DFT results

[r2SCAN+D4] SbIO₂F₄ in C2, No. 5: calculated smallest valence-to-conduction band separation at the same k-point = 2.59 eV
[HSE] Tl₂BrF in R3̄m, No. 166: calculated smallest valence-to-conduction band separation at the same k-point = 2.75 eV
[HSE] P4O7S in Pmc21: calculated smallest valence-to-conduction band separation at the same k-point = 5.29 eV
[HSE] Rb₂Po₂O₅ in P2₁/c, No. 14: calculated smallest valence-to-conduction band separation at the same k-point = 2.07 eV
[r²SCAN] Cs₃TlAs₄F₁₆ in P1, No. 1: calculated smallest valence-to-conduction band separation at the same k-point = 5.12 eV
[GGA-PBEsol] Na₂GeS₃ in Cmc2₁, No. 36: calculated smallest valence-to-conduction band separation at the same k-point = 2.44 eV
[HSE] NdTiNbO₆ in P2₁2₁2₁, No. 19 (remark: 4f levels left out): calculated smallest valence-to-conduction band separation at the same k-point = 4.66 eV
[HSE] SrCaSn in Pnma, No. 62: calculated smallest valence-to-conduction band separation at the same k-point = 0.64 eV